At the r2SCAN ΔSCF on r2SCAN+rVV10 geometries level, a surface Cu atom (bonded to 2 O; 0.6 Å below the adsorbate-free surface's top heavy atom) beside reacted 1,3-dimethylimidazol-2-ylidene (turned into C5H8N2O (with O from the slab, with no bond to the surface)) on bare (111) face of Cu2O (surface coverage 0.81 nm⁻²) (remark: its lab check passed, but had no case like this; another termination may be more stable; the surface is metastable, as it has a lower form; includes a rearrangement of the slab; its calibration, in a metal, may not carry over; other products may be lower; less sure for a transition metal in a compound) shows a binding energy Eb of the copper 2p3/2 level with respect to the vacuum level of the surface without adsorbates (calibrated to one measured line) of 937.58 eV.

At the RPBE ΔSCF on r2SCAN+rVV10 geometries level, a surface Cu atom (bonded to H and 8 Cu, and to Ge of the adsorbate; 0.1 Å above the adsorbate-free surface's top heavy atom; one of 3 alike) beside reacted GeH4 (split into GeH3 (on Cu) and H (on Cu)) on Cu(100) (clean surface) (surface coverage 0.99 nm⁻²) (remark: its lab check passed, but had no case like this; other products may be lower) shows a binding energy of the Cu 2p3/2 photoemission line (zero at the Fermi level, calibrated using one measured line) of 932.97 eV and a XPS chemical shift of Cu 2p3/2 from the substrate component of 0.16 eV.